HfTi2Ir2In3 (space group Amm2) by DFT-r2SCAN → In 5s PDOS per atom integrated over occupied states 1.1, centroid of the occupied In 5s PDOS (E_F = 0) -6.46 eV, In 5p PDOS per atom integrated over occupied states 2.3, centroid of the occupied In 5p PDOS (E_F = 0) -3.51 eV
orthorhombic Ca₃RhSi₃ (space group No. 63) by DFT-r2SCAN → Rh 4d PDOS per atom integrated over occupied states 8.6, centroid of the occupied Rh 4d PDOS (E_F = 0) -2.42 eV, Si 3p PDOS per atom integrated over occupied states 3.5, centroid of the occupied Si 3p PDOS (E_F = 0) -2.49 eV
orthorhombic Rb₅TaS₄F₂ (space group No. 38) by r2SCAN+rVV10 → Rb 4p PDOS per atom integrated over occupied states 6.0, mean energy of the filled rubidium 4p states measured from the valence band edge -9.81 eV, Ta 5d PDOS per atom integrated over occupied states 3.6, mean energy of the filled tantalum 5d states measured from the valence band edge -2.19 eV, S 3p PDOS per atom integrated over occupied states 4.9, mean energy of the filled sulfur 3p states measured from the valence band edge -1.22 eV
monoclinic Zr₂TiNiPd₃As₄ (space group No. 6) by DFT-r2SCAN → Zr 4d PDOS per atom integrated over occupied states 3.1, centroid of the occupied Zr 4d PDOS (E_F = 0) -2.94 eV, Ti 3d PDOS per atom integrated over occupied states 2.8, centroid of the occupied Ti 3d PDOS (E_F = 0) -2.14 eV, Ni 3d PDOS per atom integrated over occupied states 8.9, centroid of the occupied Ni 3d PDOS (E_F = 0) -1.97 eV
L12-ordered Mn₃Ir by DFT-r2SCAN → Mn 3d PDOS per atom integrated over occupied states 5.6, centroid of the occupied Mn 3d PDOS (E_F = 0) -3.26 eV, Ir 5d PDOS per atom integrated over occupied states 8.2, centroid of the occupied Ir 5d PDOS (E_F = 0) -3.11 eV
triclinic C₂₄H₄₆Cl₂P₂Pd (space group No. 2) by r2SCAN+rVV10 → Cl 3p PDOS per atom integrated over occupied states 5.5, mean energy of the filled chlorine 3p states measured from the valence band edge -1.75 eV
monoclinic ZrTiSb₂ (space group No. 4) by DFT-r2SCAN → Sb 5p PDOS per atom integrated over occupied states 3.5, centroid of the occupied Sb 5p PDOS (E_F = 0) -3.39 eV
tetragonal Zn₂InGa₉ (space group No. 141) by DFT-r2SCAN → Ga 4s PDOS per atom integrated over occupied states 1.2, centroid of the occupied Ga 4s PDOS (E_F = 0) -5.75 eV, Ga 4p PDOS per atom integrated over occupied states 2.1, centroid of the occupied Ga 4p PDOS (E_F = 0) -4.13 eV